DFT results

BiAgS2 in R-3m, neutral silver interstitial, 28-atom cell, from the pure elements | r²SCAN+rVV10 (remark: doubtful: it includes the strain energy of another functional's geometry) | formation energy 2.4 eV